r2SCAN meta-GGA run on TiVMnFe in P4mm finished: worst-axis ρ0λ = 11.1 ×10⁻¹⁶ Ω m², transport spin polarization = 24 %
r2SCAN meta-GGA run on V5Pt in C2/m finished: dNN(V–V) = 2.52 Å, shortest V–Pt distance = 2.63 Å